When the C-N pair (C_Si–N_Si) in Si (charge -1, atom: Si with 1 N at 1.83 Å and 3 Si at 2.36 to 2.42 Å, 1.8 Å from the defect) is calculated with HSE06 ΔSCF on r2SCAN geometries (remark: such values missed their lab check; one k-point can split like atoms by about 0.3 eV; the frozen core may make Si's shifts 10 to 20% too large), the Si 2p core-level shift relative to the perfect crystal is 0.68 eV.
We ran r2SCAN ΔSCF on HSE06 geometries on a Si atom (bonded to 4 C at 1.85 to 1.89 Å; 1.9 Å from the defect's centre; 1.4 Å into the 4H-SiC from the interface at the C face (000-1) of 4H-SiC) at a C dangling bond (backed by three Si) (charge 0; spin moment 1 μB; 0.9 Å into the 4H-SiC from the interface at the C face (000-1) of 4H-SiC) in a stack of 4H-SiC/SiO2 heterostructure formed on the polar faces (model no. 4) (remark: atoms' shifts narrowly missed their lab check; one small model of the interface; the mean of any spin-split line; the frozen core made Si's shifts 12% too large in test molecules) and found that its Si 2p core-level shift relative to the same atom in the defect-free structure is -0.08 eV.